Simulation summary

A cadmium atom occupying a hafnium lattice site in baddeleyite-type HfO$_{2}$ (net spin 1 μB at charge -1 and 0 μB at charge -2) was studied in DD-r2SCAN (remark: one charge is never the lowest (negative U); such barriers missed their lab check, and real ones can be far lower), where its classical electron trapping barrier from configuration-coordinate potential energy curves, defect charge -1 before capture equals 2.24 eV.